Simulation summary

We ran rev-vdW-DF2 on the band of the Si-O stretch of O bonded to Hf and Si (the higher in wavenumber of 2 such; one mode per cell) at the reacting site before the step O-H* + (O)2Hf(C5H5)(NMe2)* → (O)3Hf(C5H5)* + HNMe2 (earlier: HfCp(NMe2)3 binds at O-H and loses NMe2 as HNMe2, then the grafted group loses NMe2 as HNMe2 to another O-H) on SiO2 (amorphous, surface OH: 4.1 nm⁻²) (A_cell = 1.5 nm²) (remark: not checked against measurements; one small patch, and a learned potential made the glass) and found that its integrated IR absorption intensity per cell, polarised along the surface normal is 350 km/mol.
We ran r²SCAN ΔSCF on r²SCAN+rVV10 geometries on a C atom (in C9H21O3Ti; bonded to H, O and 2 C; one of 3 alike) of the adsorbed product of the step O-H* + Ti(OiPr)4 → O-Ti(OiPr)3* + iPrOH on hydroxyl-terminated monoclinic HfO2 (-111) (terminal OH: 2.3 nm⁻², bridging OH: 2.3 nm⁻², H2O: 2.3 nm⁻²) (θ = 0.76 nm⁻²) (remark: not checked against measurements; the product may have lower forms) and found that its core-level C 1s binding-energy shift (relative to C bonded to H, O and 2 C in gaseous Ti(OiPr)4) is -0.70 eV, its initial-state part of the C 1s shift (relative to C bonded to H, O and 2 C in gaseous Ti(OiPr)4) is 0.30 eV and its final-state (screening) part of the C 1s shift (relative to C bonded to H, O and 2 C in gaseous Ti(OiPr)4) is -1.00 eV.